Computed values

rev-vdW-DF2 gives the reaction Ir(CH2CHCH2)3(g) → Ir(s) + 3/2 CH3CHCH2(g) + 3/2 CH2CCH2(g) (remark: this method missed its lab check, putting depositions too far uphill) an electronic reaction energy of 0.55 eV, a reaction free energy with each gas at 1 bar (200 °C) of -1.40 eV, a reaction free energy with each gas at 1 bar (300 °C) of -1.78 eV and a reaction free energy with each gas at 1 bar (400 °C) of -2.14 eV. HSE06 hybrid DFT gives B at the Si position complexed with N at the O position in α-quartz silicon dioxide (P3₂21) (charge -1, spin 1/2, about C1 symmetry, nucleus: Si with 3 O at 1.63 Å and 1 N at 1.69 Å, 1.69 Å from the atom with the most spin) a net spin on the atom (in its Voronoi cell) of 0.023 electrons, a net s spin on the atom (in its PAW sphere) of -0.005 electrons, a net p spin on the atom (in its PAW sphere) of -0.002 electrons and a net d spin on the atom (in its PAW sphere) of 0.013 electrons. HSE06 on r²SCAN+rVV10 geometries gives polar orthorhombic (Pca21) HfO2 with Al on 6.25% of the cation sites and compensating vacancies on 1.56% of the O sites (stress-free, one quasi-random Hf30Al2O63 cell, lowest unconstrained path found for polarization reversal in 32 formula units) (remark: not checked against measurements; may be too low; the saddle is unconfirmed) a switching barrier of 34.9 meV per formula unit. HSE06 hybrid DFT gives Bi at the Zn position in zinc(II) oxide (ZnO) (lowest formation energy configuration for each q) (remark: not checked against measurements) a lowest principal value of the elastic dipole (positive if it expands the crystal) (charge +1, Fermi level at the valence band top) of 12.4 eV, a middle principal value of the elastic dipole (positive if it expands the crystal) (charge +1, Fermi level at the valence band top) of 13.9 eV and a highest principal value of the elastic dipole (positive if it expands the crystal) (charge +1, Fermi level at the valence band top) of 13.9 eV. r²SCAN with HSE06 band edges gives the Mn interstitial in gallium(III) arsenide (GaAs) (μi = μi(pure element) for every species) (remark: a lower state may be missing; not checked against measurements) a formation energy with Fermi level in mid gap of 1.62 eV and a most stable charge with Fermi level in mid gap of 2 e. LAK + Boltzmann transport with a constant mean free path predicts that LaRh3B2 (P6/mmm) (r2SCAN structure) (remark: the same calculation in r2SCAN missed its lab check; so anisotropic that a polycrystal's value can lie far from the mean) has an ordinary weak-field Hall coefficient at 295 K (negative if electron-like) (field along a) of 2.49 ×10⁻¹⁰ m³/C, an ordinary weak-field Hall coefficient at 295 K (negative if electron-like) (field along c) of 6.42 ×10⁻¹⁰ m³/C and an ordinary weak-field Hall coefficient at 295 K (negative if electron-like) (averaged over directions) of 3.80 ×10⁻¹⁰ m³/C. rev-vdW-DF2//r²SCAN+rVV10 predicts that the reaction Hf(NO3)4 → HfN4O12* (with its ring open) at a full inhibitor layer of (dimethylamino)trimethylsilane (bound by SiMe3(NMe2) → SiC5H14N* + ½ H2; 2.0 per nm²) on clean W(110) (simulation cell cross-section 1.48 nm²) (remark: not checked against measurements; other bonds change too; the inhibitors move aside, over an unknown barrier) has a reaction energy (from the separated reactants to the adsorbed products) of -8.42 eV. PBEsol ΔSCF on r²SCAN+rVV10 geometries predicts that a C atom (in CF; bonded to F, and to 4 Mo of the surface) of reacted CF2 (split into CF (on Mo) and F (on Mo)) on clean Mo(110) (at a coverage of 0.89/nm²) (remark: its lab check passed, but had no case like this; other products may be lower) has a core-level C 1s binding energy (from the Fermi level, calibrated to one measured line) of 284.64 eV.